Calculated properties

| compound | symmetry | system | method | remark | result | experimental value |
|---|---|---|---|---|---|---|
| Ir₅Ti₆V | Cmmm | - | r2SCAN | - | V/N 14.7 Å3/atom | - |
| AgIn3Sb2Te2 | P-4m2 | - | HSEsol | - | static dielectric constant 13.6 | - |
| Al₂CaO₄ | Fd-3m | - | r2SCAN | - | magnetic moment 0.00 Bohr magnetons per atom | - |
| ordered Mg₃In₀.₅Ga₁.₅ | P2₁/m | - | G₀W₀@r²SCAN | - | excited-electron lifetime at 2 eV from one-shot GW 9.5 fs; G0W0 electron inelastic mean free path at 2 eV 8.6 nm; G0W0 electron inelastic mean free path at 5 eV 1.89 nm; G0W0 hole lifetime at 2 eV 7.4 fs; G0W0 hole inelastic mean free path at 2 eV 6.6 nm | - |
| Mo₃Ti₅ | Pmm2 | - | r²SCAN+rVV10 | - | hyperbolic bandwidth 0.00 eV; C*ab 3; L* value 80; CIELAB a* 0.00; b* (yellowness/blueness) 3; plasma energy (minimum over polarisation directions) 3.50 eV | - |
| 1T-Cl₂V | - | temperature: 300 | r²SCAN+rVV10 | without scattering by spins | vdW-corrected r2SCAN phonon thermal conductivity κph in the direction of best heat conduction at 300 K 16.8 W/(m K); Tr(κL)/3 of the isotopically pure material at 300 K (BTE, r2SCAN functional) 12.00 W/(m K); phononic thermal conductivity κph parallel to the crystallographic a axis at 300 K from the BTE at the r2SCAN level 16.75 W/(m K); phonon thermal conductivity along b at 300 K from r²SCAN Boltzmann transport calculations 16.75 W/(m K); c-axis κ_lat at 300 K from first-principles Boltzmann transport (r²SCAN) 1.75 W/(m K) | - |
| Ba2GeSe | Cmcm | - | r²SCAN+rVV10 | - | formation energy -1.53 eV atom⁻¹ | - |
| BeTe₂Zn | P-4m2 | - | AMSET without the carriers' screening of phonons (r²SCAN's bands fitted to HSE06's, with spin-orbit coupling) | - | AMSET thermopower at n = 10¹⁹ cm⁻³ and T = 900 K -397 μV/K; 1/τ_POP (electrons, pure crystal, 900 K) 105.8 per ps | - |
| Be₃Co | I4/mmm | - | r2SCAN | - | magnetic moment 0.25 Bohr magnetons per atom | - |
| Hf₂N₃Y₂ | C2/m | - | r2SCAN | - | magnetic moment 0.00 Bohr magnetons per atom | - |
| Li2ZnSnSe4 | Pc | - | r²SCAN+rVV10 | - | volumetric mass density 4.37 g/cm^3; decomposition energy (negative if stable) -15 meV per atom; cohesion energy 3.33 eV atom⁻¹ | density 4.362 g/cm³ (monoclinic, calculated from X-ray cell) |
| CaRu2O6 | P-31m | - | r2SCAN | - | maximum atomic magnetic moment μ_max 1.43 μ_B; saturation magnetic polarisation Js 0.00 T; energy of the lowest non-ferromagnetic order relative to the ferromagnetic state -159 meV per magnetic atom | - |